Calculated properties

## GaS(0001) [P6_3/mmc]/InAs(110) [F-43m] stack
r2SCAN+rVV10 results
interface separation energy: 0.202 J/m²
minimum interfacial distance: 3.51 Å
interface dipole potential: -0.0780 eV

## CuTe(001) [Pmmn]/TaN(100) [Fm-3m] stack
r2SCAN+rVV10 results
interface separation energy: 1.13 J/m²
minimum interfacial distance: 2.95 Å
work function of the film minus that of the substrate: 1.50 eV

## R-3m KTbS2(10-14) on Pm-3m BaSnO3(100)
r2SCAN+rVV10 results
interface separation energy: 2.12 J/m²
minimum interfacial distance: 2.43 Å
interface dipole potential: 0.322 eV

## CaO2(001) [I4/mmm]/Ca2SnO4(101) [Pbam] stack
r2SCAN+rVV10 results
interface separation energy: 0.812 J/m²
minimum interfacial distance: 2.29 Å
interface dipole potential: 0.371 eV

## Fe2B(001) [I4/mcm]/HoTl(100) [Pm-3m] stack, coincidence cell 2
r2SCAN+rVV10 results
interface separation energy: 4.25 J/m²
minimum interfacial distance: 2.70 Å
work function of the film minus that of the substrate: 2.05 eV

## CuTe(001) [Pmmn]/MgSe(100) [Fm-3m] stack
r2SCAN+rVV10 results
remark: this method failed a lab check: work of separation
interface separation energy: 0.276 J/m²

## I4/mmm Th2N2Te(101) on P42/nmc ZrO2(101)
r2SCAN+rVV10 results
interface separation energy: 0.902 J/m²
minimum interfacial distance: 2.02 Å
interface dipole potential: -1.63 eV

## Li(110) [Im-3m]/YIr2(110) [Fd-3m] stack
r2SCAN+rVV10 results
interface separation energy: 2.69 J/m²
minimum interfacial distance: 2.51 Å
work function of the film minus that of the substrate: -1.38 eV

## Bi(0001) [R-3m]/Bi2Te2Se(0001) [R-3m] stack
r2SCAN+rVV10 results
remark: this method failed a lab check: work of separation
interface separation energy: 0.402 J/m²

## BaNiF6(11-20) [R-3m]/HfO2(11-1) [P2_1/c] stack
r2SCAN+rVV10 results
interface separation energy: 0.815 J/m²
minimum interfacial distance: 2.20 Å
interface dipole potential: 0.0274 eV

## R-3m KPrTe2(10-14) on F-43m DyNiSb(110)
r2SCAN+rVV10 results
interface separation energy: 0.965 J/m²
minimum interfacial distance: 2.59 Å
interface dipole potential: -0.471 eV

## Ca4As2O(001) [I4/mmm]/BaGeF6(10-10) [R-3m] stack
r2SCAN+rVV10 results
interface separation energy: 0.332 J/m²
minimum interfacial distance: 2.37 Å
interface dipole potential: 0.232 eV

## Hf2N2S(0001) [P-3m1]/InN(0001)A [P6_3mc] stack
r2SCAN+rVV10 results
interface separation energy: 1.74 J/m²
minimum interfacial distance: 1.87 Å

## InP(110) [F-43m]/Bi2O2Te(103) [I4/mmm] stack
r2SCAN+rVV10 results
interface separation energy: 0.619 J/m²
minimum interfacial distance: 2.22 Å
interface dipole potential: 0.428 eV

## Li(110) [Im-3m]/Ti8Se3(001) [C2/m] stack
r2SCAN+rVV10 results
interface separation energy: 1.64 J/m²
minimum interfacial distance: 2.53 Å
work function of the film minus that of the substrate: -0.514 eV

## interface between Ta(110) and bixbyite-structured Y2O3(110)
r2SCAN+rVV10 results
remark: this method failed a lab check: a work of adhesion's change between two substrates
work of interfacial separation per unit area: 1.80 J/m²
work of adhesion (limited to the metal's work of cohesion): 1.80 J/m²
contact angle θ: 112 degrees

## I4/mmm Ba2PbO4(110) on Pm-3m KHgF3(100), fit 4
r2SCAN+rVV10 results
interface separation energy: 1.58 J/m²
minimum interfacial distance: 2.01 Å
interface dipole potential: 0.168 eV

## Pt(111) [Fm-3m]/Si3N4(0001) [P6_3/m] stack
r2SCAN+rVV10 results
remark: this method failed a lab check: work of separation
interface separation energy: 3.27 J/m²

## Al(111) [Fm-3m]/Mo5Si3(101) [I4/mcm] stack, coincidence cell 3
r2SCAN+rVV10 results
interface separation energy: 3.31 J/m²
minimum interfacial distance: 2.54 Å
work function of the film minus that of the substrate: -0.473 eV

## TiTc(110) [Pm-3m]/Y2BiO2(103) [I4/mmm] stack
r2SCAN+rVV10 results
interface separation energy: 2.24 J/m²
minimum interfacial distance: 2.06 Å
work function of the film minus that of the substrate: 0.912 eV

## Mo(110) [Im-3m]/Co2FeAl(110) [Fm-3m] stack
r2SCAN+rVV10 results
interface separation energy: 4.99 J/m²
minimum interfacial distance: 2.49 Å
work function of the film minus that of the substrate: -0.339 eV

## Fm-3m Fe3Si(111) on R3m ZrCl2(0001)
r2SCAN+rVV10 results
remark: this method failed a lab check: work of separation
interface separation energy: 0.443 J/m²

## PdCoO2(0001) [R-3m]/LaRhO3(110) [Pnma] stack
r2SCAN+rVV10 results
remark: this method failed a lab check: work of separation
interface separation energy: 2.63 J/m²

## MgAs4(100) [P4_12_12]/GaAs(110) [F-43m] stack
r2SCAN+rVV10 results
interface separation energy: 0.765 J/m²
minimum interfacial distance: 2.42 Å
interface dipole potential: -0.0945 eV

## CoGa(111) [Pm-3m]/ZrO2(100) [P4_2/nmc] stack
r2SCAN+rVV10 results
remark: this method failed a lab check: work of separation
interface separation energy: 2.07 J/m²

## interface between Cu3Au(111) and N-terminated ε-Fe2N-structured Ta2N(11−21)
r2SCAN+rVV10 results
work of interfacial separation per unit area: 2.03 J/m²
work of adhesion (limited to the metal's work of cohesion): 2.03 J/m²
contact angle θ: 75.7 degrees
equilibrium interfacial distance d0: 1.50 Å

## LiC(011) [Immm]/CuGaS2(110) [I-42d] stack
r2SCAN+rVV10 results
interface separation energy: 0.951 J/m²
minimum interfacial distance: 1.92 Å
interface dipole potential: -2.30 eV

## Al2O3(100) [C2/m]/GaAs(110) [F-43m] stack, coincidence cell 2
r2SCAN+rVV10 results
interface separation energy: 0.302 J/m²
minimum interfacial distance: 3.05 Å
interface dipole potential: 0.368 eV

## Fm-3m Au(111) on R-3m Ba3V2O8(0001)
r2SCAN+rVV10 results
remark: this method failed a lab check: work of separation
interface separation energy: 0.478 J/m²

## NdHg(111) [Pm-3m]/ZnSb2O6(101) [P4_2/mnm] stack
r2SCAN+rVV10 results
remark: this method failed a lab check: work of separation
interface separation energy: 4.20 J/m²

## CaMg2As2(0001) [P-3m1]/ZrO2(100) [Pca2_1] stack
r2SCAN+rVV10 results
interface separation energy: 1.27 J/m²
minimum interfacial distance: 1.96 Å
interface dipole potential: -0.561 eV

## HfZrO4(101) [P-1] [baddeleyite (-101)]/BN(0001) [P6_3/mmc] stack
r2SCAN+rVV10 results
interface separation energy: 0.445 J/m²
minimum interfacial distance: 1.54 Å
interface dipole potential: -0.170 eV